Simulation summary

Sb6SSe4Te4, 2D slab
functional: PBEsol0
remark: doubtful
electron affinity: 4.36 eV

Sc2SeTe2, 2D slab, +3% uniaxial strain in its plane, at right angles to a shortest lattice vector
functional: HSE06
electron affinity: 4.32 eV

ordered W0.5Mo0.5Te2, 2D slab
functional: HSE03
electron affinity: 3.64 eV

Sb2SeTe2, sheet, +1% biaxial strain in its plane
functional: PBE
remark: doubtful
electron affinity: 4.37 eV

Sn3ZrS8, 2D slab, +1.2% biaxial strain in its plane
functional: PBEsol
electron affinity: 5.96 eV

SbGaSe2Te, 2D slab
functional: PBE
remark: doubtful
electron affinity: 4.19 eV

GeSe (germanium selenide), 2D slab
functional: LDA
electron affinity: 3.60 eV

BiSbSe3, 2D slab
functional: HSEsol
electron affinity: 4.96 eV

GeSb2Te4, sheet
functional: HSE06
remark: doubtful
electron affinity: 4.22 eV

Sb2AsPSe8, 2D slab
functional: PBEsol
electron affinity: 4.93 eV

GeS (germanium monosulfide), 2D slab, -3% biaxial strain in its plane
functional: PBEsol
electron affinity: 3.58 eV

InS (indium monosulfide), 2D slab
functional: HSE06@PBE
electron affinity: 4.15 eV

CuAlTe2, sheet, +6% uniaxial strain in its plane, at right angles to a shortest lattice vector
functional: HSEsol
electron affinity: 3.78 eV

Ga2SbPSe6, 2D slab
functional: PBE
remark: doubtful
electron affinity: 4.43 eV

HfSnSSe3, sheet, -1.5% biaxial strain in its plane
functional: r2SCAN
electron affinity: 6.11 eV

GeCrTe3, 2D slab
functional: PBE
electron affinity: 4.62 eV

Bi2S3 (bismuth sulfide), 2D slab, on the lattice of Bi2Se3
functional: r2SCAN
electron affinity: 5.63 eV

SbInSeTe2, sheet, on the lattice of SbBiSeTe2
functional: r2SCAN
remark: doubtful
electron affinity: 4.40 eV

In2SeS, sheet
functional: r2SCAN+D3(BJ)
remark: doubtful
electron affinity: 4.39 eV

HfS2, sheet
functional: HSE06
electron affinity: 4.88 eV

PbO, sheet, -1.2% uniaxial strain in its plane, at right angles to a shortest lattice vector
functional: HSE03
electron affinity: 1.83 eV

NaBiCl4, sheet
functional: HSE06@PBE
electron affinity: 4.37 eV

Sc2BiSbSe4Te2, sheet, +1% biaxial strain in its plane
functional: HSE06
remark: doubtful
electron affinity: 3.20 eV

ordered Sn0.5Ge0.5S, 2D slab, -0.75% uniaxial strain in its plane, at right angles to a shortest lattice vector
functional: rev-vdW-DF2
electron affinity: 3.97 eV

SnSb2Te4, 2D slab
functional: rev-vdW-DF2
electron affinity: 4.35 eV

MoW2S5Se, 2D slab
functional: HSE06@PBE
remark: doubtful
electron affinity: 3.66 eV

WMoS4, sheet, -1.5% uniaxial strain in its plane, at right angles to a shortest lattice vector
functional: r2SCAN
electron affinity: 4.17 eV

YInTe2Cl2, sheet, +4.8% biaxial strain in its plane
functional: HSE06
remark: doubtful
electron affinity: 3.77 eV

GeSe2 (germanium diselenide), 2D slab, on the lattice of HfSe2
functional: r2SCAN
electron affinity: 5.96 eV

ordered Ge0.5Sn0.5SSe, 2D slab
functional: PBE
electron affinity: 5.64 eV

PbSe (lead selenide), 2D slab, +1% uniaxial strain in its plane, at right angles to a shortest lattice vector
functional: PBEsol
electron affinity: 3.36 eV

ordered GaSe0.5S0.5, 2D slab, +4% biaxial strain in its plane
functional: r2SCAN
remark: doubtful
electron affinity: 4.41 eV